Calculated properties

Task: estimate the HSE06 result for the In(Sn) defect (site 2 of 4) in tetragonal Sn₈GeSi₇ (P4̄) (site fraction 1/16) (remark: doubtful: it includes the strain energy of another functional's geometry).
Answer: substitution energy E_sub 0.4 eV

Task: estimate the PBEsol result for In substituting for Ge (site 4 of 5) in SnGe9 (Cm) (1 in 27).
Answer: substitution energy E_sub 0.5 eV

Task: estimate the PBEsol result for the Au(Rh) defect (site 2 of 2) in tetragonal VRh₆Al (P4/mmm) (site fraction 1/24).
Answer: substitution energy E_sub 0.4 eV

Q: What does r²SCAN give for the Ru(Co) defect (9-fold site) in trigonal HfCoAl (P31m) (site fraction 1/9)?
A: The substitution energy E_sub is -0.4 eV.